Computed values

1. AgNb3Se6 (No. 36): DFT (r2SCAN) volume 23.8 Å³ per atom